First-principles data

Compound  Space group  System  Theory  Remark  Result
one Ag atom on a substrate-free 1H-MoS2 single layer with an isolated S vacancy in the upper atomic plane of S  -  adatom arriving from the upper side, at its relaxed position  r2SCAN+rVV10  -  Bader charge of Ag 0.14 e; Hirshfeld moment of Ag 0.06 μB; net spin moment 1 μB; shortest Ag-Mo distance 2.79 Å
an extra Ag atom in amorphous SiO2  -  charge 0, mean over cells' lowest sites  r²SCAN  a learned potential made the glass  Bader charge of Ag 0.10 e; net spin moment 1 μB
lone silver adatom on suspended monolayer 1H-MoSe2 with a molybdenum monovacancy  -  at the site where it adsorbs  r2SCAN+rVV10  -  Bader charge of Ag 0.35 e; Hirshfeld moment of Ag 0.26 μB; net spin moment 3 μB; shortest Ag-Se distance 2.59 Å; shortest Ag-Mo distance 3.18 Å
Si2Ta  P6222  Ag substituting for Ta (Ag_Ta)  r²SCAN  -  Bader charge of Ag -0.14 e; magnetic moment of Ag 0.0 μB; relaxation volume 3.3 Å³; shortest Ag-Si distance 2.64 Å; shortest Ag-Ta distance 3.24 Å
Ge  Fd-3m  Ag interstitial at the (111) ISF, defect charge of +1  r2SCAN (VASP)  -  Bader charge of Ag (on the lowest site in the fault) 0.2 e; shortest Ag-Ge distance (on the lowest site in the fault) 2.709 Å; Bader charge of Ag (far from the fault) 0.1 e; shortest Ag-Ge distance (far from the fault) 2.599 Å
one Ag atom on free-standing pristine monolayer 1T-HfSe2  -  where it lands  r2SCAN+rVV10  -  Bader charge of Ag 0.43 e; shortest Ag-Se distance 2.64 Å; shortest Ag-Hf distance 3.02 Å
CoSi2  Fm-3m  Ag diffusing by the vacancy mechanism, substitutional on the Co site, paired with V_Co  r²SCAN  -  Bader charge of Ag (in the lowest state) -0.82 e; magnetic moment of Ag (in the lowest state) 0.0 μB; relaxation volume (in the lowest state) 7.2 Å³; shortest Ag-Si distance (in the lowest state) 2.51 Å
CuAl2  I4/mcm  Ag migration by the vacancy mechanism, on Al's site, paired with a vacancy of Al  r²SCAN  -  Bader charge of Ag (at the transition state) -0.80 e; magnetic moment of Ag (at the transition state) 0.0 μB; relaxation volume (at the transition state) 2.1 Å³; shortest Ag-Cu distance (at the transition state) 2.49 Å; shortest Ag-Al distance (at the transition state) 2.55 Å